crystal, symmetry, case, theory, remark, substitution energy [eV]
Cu3PSe4, Pmn21, "Mn substituting for Cu (site 2 of 2), 1 in 12", SOGGA11, doubtful: it includes the strain energy of another functional's geometry, -0.07
Fr2NaFeCl6, Fm-3m, "magnesium-for-iron substitution, 1 out of 4", r2SCAN+rVV10, doubtful: it includes the strain energy of another functional's geometry, -1.28
FeNiAu2, P4mm, "cobalt-for-nickel substitution, 1 out of 8", DFT (r2SCAN), doubtful: it relaxed to a cell whose proportions differ from the given one's by over 8%, 0.06
La2PtPd3Al4, P-4m2, "Ga substituting for Al (site 2 of 3), 1 in 16", hybrid DFT (HSE06), doubtful: it includes the strain energy of another functional's geometry, 0.08
Sc8GeAs5, I-4, "yttrium-for-scandium substitution (site 2 of 2), 1 out of 16", hybrid DFT (HSE06), -, 0.02
InGa2BAs4, R3m, "Zn substituting for In, 1 in 4", r2SCAN+SOC, doubtful: it includes the strain energy of another functional's geometry, -0.26
Ca3LaTi4O12, Pm, "hafnium-for-titanium substitution (site 2 of 2), 1 out of 8", WC, doubtful: it includes the strain energy of another functional's geometry, -0.53
NbRu2Ni, P4/mmm, "Ta substituting for Nb, 1 in 8", r2SCAN+SOC, doubtful: it includes the strain energy of another functional's geometry, -0.23
V2CS2, R-3m, "arsenic-for-sulfur substitution, 1 out of 14", vdW-DF3-opt1, doubtful: it includes the strain energy of another functional's geometry, 1.34
PtAgBi2O6, R3, "phosphorus-for-oxygen substitution (4-fold site), 1 out of 18", mBEEF, doubtful: it includes the strain energy of another functional's geometry, 2.34
CdInSbS, R3m, "silver-for-cadmium substitution, 1 out of 7", PET-MAD-S 1.6 (machine-learned potential), -, 0.90
Sc3HfC2Sb2, P3m1, "zirconium-for-scandium substitution (site 2 of 3), 1 out of 12", DFT (PBEsol), -, -0.18